Calculated properties

When triclinic C15H15Br2Cu2N3O3 (space group P-1) is calculated with r²SCAN+rVV10, the Bader partial charge averaged over N sites is -1.25 e, the Bader partial charge averaged over H sites is 0.07 e, the Bader partial charge averaged over Cu sites is 0.64 e, the Bader partial charge averaged over C sites is 0.40 e, the Bader partial charge averaged over O sites is -1.12 e and the Bader partial charge averaged over Br sites is -0.64 e.
We ran r²SCAN+U on MgNiW2O8 (space group P1) and found that its Bader partial charge averaged over Mg sites is 1.77 e, its Bader partial charge averaged over Ni sites is 1.43 e, its Bader partial charge averaged over W sites is 3.15 e and its Bader partial charge averaged over O sites is -1.19 e.
We ran r2SCAN on orthorhombic IrCu5Zn6 (space group Cmmm) and found that its Bader partial charge averaged over Ir sites is -0.97 e, its Bader partial charge averaged over Cu sites is -0.10 e and its Bader partial charge averaged over Zn sites is 0.24 e.
When orthorhombic VPd4Pt3 (space group Pmmn) is calculated with r2SCAN, the Bader partial charge averaged over V sites is 1.42 e, the Bader partial charge averaged over Pd sites is -0.07 e and the Bader partial charge averaged over Pt sites is -0.38 e.
We ran r2SCAN on tetragonal TiCuAl2 (space group P4/mmm) and found that its Bader partial charge averaged over Ti sites is 0.73 e, its Bader partial charge averaged over Cu sites is -1.46 e and its Bader partial charge averaged over Al sites is 0.37 e.
We ran r2SCAN on cubic Mn6AlGe (space group Pm-3) and found that its Bader partial charge averaged over Mn sites is 0.09 e, its Bader partial charge averaged over Al sites is 0.45 e and its Bader partial charge averaged over Ge sites is -0.98 e.
We ran r2SCAN on monoclinic Sr2CaRuO6 (space group P21/c) and found that its Bader partial charge averaged over Sr sites is 1.63 e, its Bader partial charge averaged over Ca sites is 1.55 e, its Bader partial charge averaged over Ru sites is 2.27 e and its Bader partial charge averaged over O sites is -1.18 e.
We ran r2SCAN on Ag3CrO4F (space group P-43m) and found that its Bader partial charge averaged over Ag sites is 0.79 e, its Bader partial charge averaged over Cr sites is 2.15 e, its Bader partial charge averaged over O sites is -0.94 e and its Bader partial charge averaged over F sites is -0.75 e.
We ran r²SCAN+rVV10 on PuCl5F (space group Imm2) and found that its Bader partial charge averaged over Pu sites is 2.38 e, its Bader partial charge averaged over Cl sites is -0.33 e and its Bader partial charge averaged over F sites is -0.73 e.
We ran r2SCAN on tetragonal CaY2AlN (space group P4/mmm) and found that its Bader partial charge averaged over Ca sites is 1.30 e, its Bader partial charge averaged over Y sites is 1.56 e, its Bader partial charge averaged over Al sites is -2.39 e and its Bader partial charge averaged over N sites is -2.03 e.
When monoclinic Cs3TlIn2I6 (space group C2/m) is calculated with r²SCAN+rVV10, the Bader partial charge averaged over Cs sites is 0.80 e, the Bader partial charge averaged over Tl sites is 0.61 e, the Bader partial charge averaged over In sites is 0.64 e and the Bader partial charge averaged over I sites is -0.72 e.
When orthorhombic KAgPaTe3 (space group Cmcm) is calculated with r²SCAN+rVV10, the Bader partial charge averaged over K sites is 0.81 e, the Bader partial charge averaged over Ag sites is -0.01 e, the Bader partial charge averaged over Pa sites is 1.91 e and the Bader partial charge averaged over Te sites is -0.91 e.
When Zr3Ga5 (space group Cmcm) is calculated with r2SCAN, the Bader partial charge averaged over Zr sites is 1.34 e and the Bader partial charge averaged over Ga sites is -0.80 e.
When orthorhombic RuPt2 (space group Cmcm) is calculated with r2SCAN, the Bader partial charge averaged over Ru sites is 0.43 e and the Bader partial charge averaged over Pt sites is -0.22 e.
We ran r2SCAN on Eu3Au (space group Pnma) and found that its Bader partial charge averaged over Eu sites is 0.68 e and its Bader partial charge averaged over Au sites is -2.03 e.
We ran r2SCAN on La6Ag5In (space group Cmmm) and found that its Bader partial charge averaged over La sites is 1.30 e, its Bader partial charge averaged over Ag sites is -1.30 e and its Bader partial charge averaged over In sites is -1.26 e.
When rhombohedral Sc4NiRu2Zn (space group R-3m) is calculated with r2SCAN, the Bader partial charge averaged over Sc sites is 1.48 e, the Bader partial charge averaged over Ni sites is -1.23 e, the Bader partial charge averaged over Ru sites is -1.93 e and the Bader partial charge averaged over Zn sites is -0.82 e.
When orthorhombic Ca3Ru2Ge7 (space group Cmmm) is calculated with r2SCAN, the Bader partial charge averaged over Ca sites is 1.38 e, the Bader partial charge averaged over Ru sites is -0.83 e and the Bader partial charge averaged over Ge sites is -0.36 e.
When monoclinic Ag3Al5 (space group C2/m) is calculated with r2SCAN, the Bader partial charge averaged over Ag sites is -0.88 e and the Bader partial charge averaged over Al sites is 0.53 e.
When orthorhombic WRh3Ir2 (space group Pmmn) is calculated with r2SCAN, the Bader partial charge averaged over W sites is 1.21 e, the Bader partial charge averaged over Rh sites is -0.11 e and the Bader partial charge averaged over Ir sites is -0.44 e.
When orthorhombic MgAg4Zn3 (space group Pmm2) is calculated with r2SCAN, the Bader partial charge averaged over Mg sites is 1.51 e, the Bader partial charge averaged over Ag sites is -0.45 e and the Bader partial charge averaged over Zn sites is 0.09 e.
When cubic In2Sn (space group Fm-3m) is calculated with r2SCAN, the Bader partial charge averaged over In sites is 0.18 e and the Bader partial charge averaged over Sn sites is -0.37 e.
When monoclinic MgGeSiO5 (space group C2/c) is calculated with r2SCAN, the Bader partial charge averaged over Mg sites is 1.77 e, the Bader partial charge averaged over Ge sites is 2.65 e, the Bader partial charge averaged over Si sites is 3.32 e and the Bader partial charge averaged over O sites is -1.55 e.
When monoclinic Y4Ta2Ge3C3 (space group C2/c) is calculated with r2SCAN, the Bader partial charge averaged over Y sites is 1.68 e, the Bader partial charge averaged over Ta sites is 1.52 e, the Bader partial charge averaged over Ge sites is -1.15 e and the Bader partial charge averaged over C sites is -2.10 e.
We ran r2SCAN on triclinic Cu7Zn4Al (space group P-1) and found that its Bader partial charge averaged over Cu sites is -0.29 e, its Bader partial charge averaged over Zn sites is 0.12 e and its Bader partial charge averaged over Al sites is 1.51 e.
When monoclinic Sr2Ni(BO3)2 (space group C2/m) is calculated with r²SCAN+U, the Bader partial charge averaged over Sr sites is 1.64 e, the Bader partial charge averaged over Ni sites is 1.39 e, the Bader partial charge averaged over B sites is 2.39 e and the Bader partial charge averaged over O sites is -1.57 e.
When tetragonal AgIn2Sn (space group P4/mmm) is calculated with r2SCAN, the Bader partial charge averaged over Ag sites is -0.27 e, the Bader partial charge averaged over In sites is 0.16 e and the Bader partial charge averaged over Sn sites is -0.04 e.
When orthorhombic Gd3BiO4I4 (space group Amm2) is calculated with r²SCAN+rVV10, the Bader partial charge averaged over Gd sites is 2.07 e, the Bader partial charge averaged over Bi sites is 1.81 e, the Bader partial charge averaged over O sites is -1.34 e and the Bader partial charge averaged over I sites is -0.67 e.
When monoclinic ZnCoF4 (space group P21/c) is calculated with r²SCAN+U, the Bader partial charge averaged over Zn sites is 1.53 e, the Bader partial charge averaged over Co sites is 1.56 e and the Bader partial charge averaged over F sites is -0.77 e.
When triclinic C6H8BaN6O8 (space group P-1) is calculated with r²SCAN+rVV10, the Bader partial charge averaged over Ba sites is 1.70 e, the Bader partial charge averaged over C sites is 1.97 e, the Bader partial charge averaged over O sites is -1.27 e, the Bader partial charge averaged over N sites is -1.34 e and the Bader partial charge averaged over H sites is 0.58 e.
When hexagonal Co3Ge2 (space group P-6m2) is calculated with r2SCAN, the Bader partial charge averaged over Co sites is -0.05 e and the Bader partial charge averaged over Ge sites is 0.07 e.
We ran r2SCAN on monoclinic K3Li2F7 (space group P2/m) and found that its Bader partial charge averaged over K sites is 0.89 e, its Bader partial charge averaged over Li sites is 0.91 e and its Bader partial charge averaged over F sites is -0.64 e.